Simulation summary

compound; symmetry; system; theory; remark; result
bare TiN(100); -; "HfCl4 adsorbed on a full inhibitor layer of bis(dimethylamino)dimethylsilane (bound by SiMe2(NMe2)2 → SiC4H12N* + C2H6N*; 1.1 per nm²), 1.78 nm² cell"; rev-vdW-DF2//r2SCAN+rVV10; "not checked against measurements; its electronic state is in doubt"; molecular adsorption energy (negative if bound) -2.54 eV
HCl adsorbed on Mo(110); -; -; detailed balance with unit sticking on rev-vdW-DF2; "this method missed its lab check on binding energies; some starts fell apart, so it may be short-lived"; "log10(k_des/s⁻¹) at 200 °C 10.5; log10(k_des/s⁻¹) at 300 °C 11.1; log10(k_des/s⁻¹) at 400 °C 11.4"
side-chain bond scission in cyclo[C(C(CH3)2)CHCHC(CH3)(O)CHCH]* to form cyclo[C(C(CH2)(CH3))CHCHC(CH3)(O)CHCH]* and H* on Ru(10-11); -; -; harmonic transition-state theory on rev-vdW-DF2; this method missed its lab check on barriers; "log10 of the forward rate coefficient in s⁻¹ at 200 °C 10.1; log10 of the forward rate coefficient in s⁻¹ at 300 °C 10.6; log10 of the forward rate coefficient in s⁻¹ at 400 °C 11.0; log10 of the reverse rate constant in s⁻¹ at 300 °C, per site at unit coverages 5.1"
free-standing (110) slab of tetragonal (P42/nmc) HfO2 with 6 cation layers; -; indices based on a 3.6 × 3.6 × 5.2 Å unit cell, +3% in-plane biaxial strain, no adsorbates, symmetry imposed; one-shot HSE06 on r2SCAN+rVV10 orbitals and geometries; "not checked against measurements; keeps its phase only while its symmetry is held; the k-mesh can miss a band edge"; "ionisation energy I (mean of top and bottom faces) 7.86 eV; EA (average of both surfaces) 2.95 eV; theoretical band-gap energy (counting any surface states) 4.9 eV"
Si3Ge (P-4m2) with B on 2.08% of the Si sites (7.5×10²⁰ cm⁻³); -; ordered alloy, periodic array of neutral dopants, site beside 4 Si, at the undoped r2SCAN lattice, site symmetry -42m, no spin-orbit coupling; TASK on r2SCAN geometries; "the same calculation in HSE06 missed its lab check; another form is close in energy, and other methods may prefer it"; "theoretical Δ(EC − EV) of the pristine host with the same density p of jellium-compensated holes 0.017 eV; optical effective mass m*_opt of the dopant-free host with as many holes and a uniform neutralizing background 0.316 m₀; unscreened intraband plasma energy ħω_p of the undoped host cell charged with an equal number of holes in jellium 1.81 eV"
amorphous Si3N4 with 4.3 NH2 and 4.3 NH per nm²; -; "reaction N-H* + Ru(tmm)(CO)3 → N-Ru(CO)3(tmm·H)* (Ru(tmm)(CO)3 = tricarbonyl(trimethylenemethane)ruthenium) at a full inhibitor layer of butylamine (bound by BuNH2 → C4H11N*; 1.7 per nm²), less one molecule per cell,, 1.16 nm² cell, gas at 10 Pa"; transition-state theory on rev-vdW-DF2//r2SCAN+rVV10; "not checked against measurements; a lower path may exist; from a constrained structure, not a true saddle; its edge-sharing tetrahedra may be unusually reactive; one patch of a glass that a learned potential made; the slab has a lower form; the true top may be higher; with estimated vibrations"; base-10 logarithm of the unimolecular rate constant from the adsorbed state in s⁻¹ at 250 °C 4.5
reaction Ni(CH2CHCH2)(Cp)* → Ni(Cp)* + CH2CHCH2* on Al/Ni-terminated NiAl(110); -; -; r2SCAN+rVV10//rev-vdW-DF2; this method puts whole depositions too far uphill; ΔE of reaction with adsorbates at infinite separation -1.49 eV
one ruthenium atom incorporated in MnP-type RhSi at the rhodium lattice site 0.5 Å below the (011) surface terminated by silicon; -; b < a < c setting; rev-vdW-DF2; -; "Ru height above the topmost atoms of the clean surface -0.51 angstrom; off-centre displacement of the ruthenium atom 0.03 angstrom; Ru–Si NN distance 2.34 angstrom; Ru–Rh NN distance 2.82 angstrom; q_Bader(Ru) -0.82 e; maximum atomic displacement d_max in the host 0.05 angstrom"
copper dialuminide; No. 140; one N atom captured by the Al monovacancy, N 4-fold coordinated to Al, vacancy creation included, N from NH3 precursor giving off H2, Al removed to its elemental phase; r2SCAN; not checked against measurements; "energy of solution ΔE_sol (ZPE not included) 0.63 eV; E_sol (with ZPE) 0.22 eV"
gas-phase reaction SiH2(NMe2)2 + HF → SiHF(NMe2)2 + H2; -; -; r2SCAN-D4//PBE0-D3(BJ); -; 298 K reaction enthalpy -157.8 kJ/mol
2-atom W cluster on bare bixbyite In2O3(111); -; putative ground state, reactive adsorption included; HSE06+D3(BJ)//r2SCAN+rVV10; "the same calculation in r2SCAN+rVV10 missed its lab check; it reacts with the surface, and a lower structure may well be missing; the program warned about an electronic state"; "Eb = [n E_adatom/slab − E_cluster/slab − (n − 1) E_slab]/n -0.05 eV; average binding energy per atom of the supported cluster, free-atom reference (positive = bound) 6.60 eV"
beta-Ga2O3; C2/m; C on O's site, on the O site with 3 Ga neighbours at a mean 1.87 Å, net spin 1 μB at charge +5 and 0 μB at charge +4; r2SCAN; "it has rearranged away from the named sites; the same atoms are lower as another defect; an unsure charge correction; one vibration describes it poorly; one charge would lose its carrier to a band; such barriers missed their lab check, and real ones can be far lower"; classical electron capture barrier at charge +5 from the configuration coordinate diagram 1.04 eV
amorphous oxide with a metal composition of In:Ga:Zn = 4:2:3; -; "O atom (bonded to 2 In and 1 Ga; 2.63 Å from the defect) at interstitial H (charge -1; as H on metal; nearest metals In at 1.8 Å, In at 2.0 Å, Ga at 2.1 Å, In at 2.6 Å and In at 3.5 Å)"; r2SCAN; "such values missed their lab check; a learned potential made the glass; usually not the lowest form at this charge"; "¹⁷O NMR quadrupolar coupling parameter C_Q 5.49 MHz; EFG asymmetry parameter η 0.28"
an isolated pair of neutral Cu and Pb atoms; -; lowest electronic state found, relative to the separate atoms; scalar-relativistic Hartree-Fock; not checked against measurements; "interaction energy ΔE_int at 0.8 Å 510.7 eV; interaction energy ΔE_int at 0.9 Å 317.6 eV"
aqueous oxidation of the Si-H bond of Si(SiH3)3-H (a cluster model of silicon) by H2O2 with HCl; -; 1 mol dm⁻³ preassociated etchant, 3 further water molecules treated explicitly, oxidation in one elementary step; r2SCAN-D4/SMD//B3LYP-D4; this method missed its lab check; "ΔG‡(25 °C, largest rise from reactants or any earlier minimum) 85.1 kJ/mol; common logarithm of the transition-state theory (TST) rate per bond per second with 1 molar pre-associated etchant at 25 °C -2.1"
free-standing (001) slab of polar orthorhombic (Pca21) ZrO2 with 6 cation layers; -; P ∥ c, Cl⁻(ads) on the P+ face and H⁺(ads) on the P− face, 1 of each per 27 Å² cell; r2SCAN+rVV10; not checked against measurements; "avg. bond length (cation layer no. 1 from the +P surface) 2.112 angstrom; avg. bond length (cation layer no. 2 from the +P surface) 2.163 angstrom; avg. bond length (cation layer no. 3 from the +P surface) 2.150 angstrom; avg. bond length (cation layer no. 4 from the +P surface) 2.150 angstrom; avg. bond length (cation layer no. 5 from the +P surface) 2.148 angstrom; avg. bond length (cation layer no. 6 from the +P surface) 2.110 angstrom"
SiClN(CH3)2 adsorbed on Si-terminated TiSi(210) (axes b < c < a); -; -; r2SCAN+rVV10//rev-vdW-DF2; the same calculation in rev-vdW-DF2 missed its lab check; E_form relative to CH4, NH3, SiH4, HCl and H2 gases -0.45 eV
4H-silicon carbide; -; indium-on-silicon substitution, 4H polytype, charge -1, on the Si site with 4 C at 1.89 to 1.90 Å, atom: C with 3 Si at 1.83 Å and 1 In at 2.12 Å, 2.1 Å from the defect; PBEsol ΔSCF on r2SCAN geometries; such values missed their lab check; "C 1s BE shift referenced to the same crystallographic site in the pristine host -0.99 eV; ΔEB(C 1s) relative to the perfect-crystal C site average -0.96 eV"
an N vacancy near the interface of Si3N4 on Si(111); -; 4.2 Å into the amorphous Si3N4 from interface 2, at a site bonded to 3 Si; r2SCAN; "one site in one model; one charge is only metastable; includes a wider rearrangement of the stack; not converged with the cell's size; the same calculation in HSE06 missed its lab check"; 0/-1 CTL with respect to the VBM of Si 1.40 eV
process TiF(NH2)(g) + e⁻ → Ti(NH2)(g) + F⁺(g) + 2e⁻; -; -; B2GP-PLYP-D3(BJ)//ωB97X-D3(BJ); not checked against measurements; 0 K thermochemical limit for the reaction 23.89 eV
gaseous AlBr3(C2H4)⁺; -; doublet, cation of: tribromo(ethylene)aluminium; ωB97X-D3(BJ); -; "Hirshfeld partial charge on aluminum 0.43 e; least positive bromine partial atomic charge (Hirshfeld) -0.07 e; highest Hirshfeld charge on any Br atom 0.12 e; ethylene ligand charge (Hirshfeld) 0.39 e; Hirshfeld Nα − Nβ for the Al atom 0.01; minimum Hirshfeld atomic spin population ρs(Br) 0.00"
amorphous oxide with a metal composition of In:Ga:Zn = 2:1:2; -; "In atom (bonded to 6 O; 2.64 Å from the defect) at interstitial H (charge -1; as a hydroxyl; nearest metals In at 2.6 Å, In at 2.6 Å, Zn at 2.7 Å, Zn at 2.8 Å and Zn at 3.0 Å)"; HSE06 on r2SCAN geometries; "such values missed their lab check, which had only other elements; a learned potential made the glass; it may ionize in a larger cell; metals trap two of the electrons, and in HSE06 such forms are almost never as stable as charge +1; includes a lasting rearrangement of the glass"; ¹¹⁵In C_Q 112 MHz
densified amorphous SiO2; -; one H2 molecule, at one cell's bottleneck, in a ring of 10 Si and 10 O atoms, centred 1.84 Å from the nearest atom of the undisturbed glass, closest contact H to O 2.16 Å; r2SCAN+rVV10; "not checked against measurements; the glass is a bond-switching model"; "overall permeation barrier along the optimal minimum-energy path (MEP) through the glass, referenced to the isolated gas species 0.71 eV; activation energy for diffusion, from the most stable site to the top of the easiest path through the glass 0.81 eV; ZPE correction to the permeation barrier 0.14 eV"
SiH2CH3 surface species on tetragonal MoSi2(110) with Mo and Si in the outermost layer; -; -; rev-vdW-DF2; this method missed its lab check; formation energy w.r.t. CH4(g) + SiH4(g) + H2(g) -0.86 eV
the gas-phase reaction CaCp2 + H2O → CaCp(OH) + CpH; -; -; transition-state theory on ωB97M(2)//PBE0-D3(BJ); "not checked against measurements; the saddle lies below the separated products; the barrier from the reactants' complex may be much higher"; "base-10 logarithm of the per-molecule reaction rate in s⁻¹ at 200 °C and p(co-reactant) = 100 Pa 0.3; base-10 logarithm of the per-molecule reaction rate in s⁻¹ at 300 °C and p(co-reactant) = 100 Pa 0.8; base-10 logarithm of the per-molecule reaction rate in s⁻¹ at 400 °C and p(co-reactant) = 100 Pa 1.2"
the gas-phase reaction Ru(EtCp)2 + H2 → Ru(EtCp)H + EtCpH; -; -; transition-state theory on r2SCAN-D4//PBE0-D3(BJ); "not checked against measurements; the saddle lies below the separated products; oxidative addition wasn't searched"; "base-10 logarithm of the per-molecule reaction rate in s⁻¹ at 200 °C and p(co-reactant) = 100 Pa -26.8; base-10 logarithm of the per-molecule reaction rate in s⁻¹ at 300 °C and p(co-reactant) = 100 Pa -20.1; base-10 logarithm of the per-molecule reaction rate in s⁻¹ at 400 °C and p(co-reactant) = 100 Pa -15.4"
GaN(0001), with OH on three in four of the top Ga atoms and H2O on the rest; -; reaction OH* + aniline → NHPh* + H2O, 1.05 nm² cell, gas at 10 Pa; transition-state theory on ωB97M-V//r2SCAN+rVV10; "r2SCAN+rVV10 missed its lab check on sticking probabilities; other bonds change too; the polar slab has an unscreened field; the slab has a lower form"; "log10 of the net rate per site in s⁻¹ at 150 °C, for this reaction in the absence of competing ones -9.5; log10 of the net rate per site in s⁻¹ at 250 °C, for this reaction in the absence of competing ones -8.3; log10 of the net rate per site in s⁻¹ at 350 °C, for this reaction in the absence of competing ones -7.5; log10 of the net rate per site in s⁻¹ at 450 °C, for this reaction in the absence of competing ones -6.9"
Si-O cleavage by aqueous acetic acid in a Si(OH)3-OSiH3 cluster representing SiO2; -; 3 additional explicit water molecules, 1 M etchant, associative pathway, not the lowest path found; r2SCAN-D4/SMD//B3LYP-D4; this method missed its lab check; ΔG‡(25 °C, largest rise from reactants or any earlier minimum) 78.0 kJ/mol
In-Zn-O in the amorphous phase (In:Zn at. ratio 1:3); -; "O atom (bonded to 1 In and 3 Zn; 2.67 Å from the defect) at interstitial H (charge -1; as H on metal; nearest metals Zn at 1.6 Å, Zn at 1.9 Å, In at 2.9 Å, Zn at 3.0 Å and Zn at 3.0 Å)"; LAK on r2SCAN geometries; "such values missed their lab check; a learned potential made the glass; usually not the lowest form at this charge"; ¹⁷O NMR quadrupolar coupling parameter C_Q -2.47 MHz
zinc-blende GeSi; F-43m; Fe on Ge's site, ordered model, charge -1, 1 unpaired electron, no free-carrier scattering; HSE06 (partly with r2SCAN force constants) + T-matrix and Boltzmann transport; "the same calculation in r2SCAN missed its lab check on dopants that give free carriers; leaves out scattering by the defect's spin or reorientation; rough, as its electronic state depends on the k-points; the real, disordered material conducts heat much less well"; "defect concentration nd that lowers κL by 10% at room temperature 5.1e+17 cm^-3; defect concentration nd that lowers κL by 50% at room temperature 1.6e+19 cm^-3"
polar orthorhombic (Pca21) HfO2 with In on 6.25% of the cation sites and compensating vacancies on 1.56% of the O sites; -; cell and ions relaxed to zero stress, single Hf30In2O63 SQS cell, single-domain state, 1 along the long axis, 3 along P measured from the fluorite phase; HSE06; not checked against measurements; "elastic constant C11 365 GPa; elastic constant C22 408 GPa; elastic constant C33 411 GPa; elastic constant C23 134 GPa; elastic constant C13 108 GPa; elastic constant C12 143 GPa"
the aqueous reaction HF + Si(OH)2(OSiH3)(CH2NH2) → SiF(OH)2(CH2NH2) + SiH3(OH); -; undissociated molecules at 1 mol/L in pure water, no explicit solvent; DLPNO-CCSD(T)/CBS//B3LYP-D4 plus ωB97M-V/SMD solvation; "checked against only a few measurements; the continuum hydrates HF too weakly"; G(products) − G(reactants) at 25 °C -38.1 kJ/mol